{"formula": "MoW3S4Te4", "sg": "Pm, #6", "xc": "r²SCAN+D3(BJ)", "direction-averaged hole mass m_h (harmonic mean) [mₑ]": 1.079}